Q: What does GGA-PBE give for ordered Ga₀.₇₅Al₀.₂₅N in Cm, no. 8 (+1% biaxial strain in the (100) plane)?
A: The m_e* is 0.19 mₑ.

Task: estimate the GGA-PBE result for GaSBr in Pmmn, no. 59 (on the lattice of CrSBr).
Answer: m_e* 0.65 mₑ

Q: What does GGA-PBEsol give for GaAlSc₂N₄ in P3m1, no. 156 (-2.4% uniaxial strain along [1-100])?
A: The m_e* is 0.29 mₑ.

Q: What does vdW-DF-cx give for zinc tin trioxide in R32, no. 155?
A: The m_e* is 0.18 mₑ.

Task: estimate the DFT-LDA result for GeHf₅N₈ in I4̄, no. 82.
Answer: m_e* 3.89 mₑ

Task: estimate the GGA-PBE result for WGePbO₆ in P2, no. 3 (at 2 GPa) (remark: doubtful).
Answer: m_e* 2.39 mₑ

Task: estimate the GGA-PBE result for La2YLuO6 in P3m1.
Answer: m_e* 1.65 mₑ

Task: estimate the GLLB-SC result for ordered Ge₀.₂₅Si₀.₇₅C in P3m1, no. 156 (-1.5% uniaxial strain along [0001]).
Answer: m_e* 0.37 mₑ

Task: estimate the GGA-PBE result for Zr₂SnBaO₆ in Pmm2, no. 25 (-3.6% biaxial strain in the (010) plane).
Answer: m_e* 0.86 mₑ

Q: What does SCAN give for ordered Ga₀.₇₅Al₀.₂₅As in Pm, no. 6 (+4.5% shear strain between [001] and [100])?
A: The m_e* is 0.05 mₑ.

Task: estimate the LAK result for ordered Ge₂.₅Si₀.₅N₄ in I4̄, no. 82 (+2% biaxial strain in the (001) plane).
Answer: m_e* 0.27 mₑ

Task: estimate the r²SCAN+D3(BJ)-ATM result for YGa3O6 in R3 (-3% biaxial strain in the (0001) plane).
Answer: m_e* 0.32 mₑ

Q: What does r²SCAN give for CsYCdSe3 in Cmcm (+3.6% shear strain between [010] and [001]) (remark: doubtful)?
A: The m_e* is 0.62 mₑ.

Q: What does GGA-PBE give for AlBiO₃ in R3m, no. 160 (+0.75% uniaxial strain along [11-20])?
A: The m_e* is 0.32 mₑ.

Q: What does AM05 give for ordered In₀.₅Ga₀.₅N in P3m1, no. 156 (-1.5% biaxial strain in the (11-20) plane)?
A: The m_e* is 0.07 mₑ.

Q: What does AM05 give for TiZrBa₂O₆ in Fm3̄m, no. 225?
A: The m_e* is 0.57 mₑ.

Task: estimate the DFT-LDA result for 3C-germanium carbide (+3% biaxial strain in the (001) plane, other dimensions held).
Answer: m_e* 0.34 mₑ

Q: What does DFT-LDA give for B2NAs in P-6m2?
A: The m_e* is 0.09 mₑ.

Q: What does BLYP give for ditantalum pentoxide in Pmmn, no. 59 (on the lattice of V2O5) (remark: doubtful: it relaxed to a cell whose proportions differ from the given one's by over 8%)?
A: The m_e* is 1.33 mₑ.

Q: What does revPBE+D3(BJ) give for Rb2Te in P63/mmc (at 1.5 GPa)?
A: The m_e* is 0.24 mₑ.

Task: estimate the DFT-LDA result for GeSi₆ in R3m, no. 160 (+2% biaxial strain in the (0001) plane) (remark: doubtful: a label or description may not fit the structure that was computed).
Answer: m_e* 0.29 mₑ

Q: What does GLLB-SC give for Be₃Cd₃S₅Se in P3m1, no. 156 (+1% uniaxial strain along [0001])?
A: The m_e* is 0.28 mₑ.

Task: estimate the r²SCAN result for rock-salt lithium chloride (+1.5% biaxial strain in the (110) plane).
Answer: m_e* 0.47 mₑ

Q: What does MS2 give for BiGa₂Se₄ in P4/nnc, no. 126 (remark: doubtful)?
A: The m_e* is 0.35 mₑ.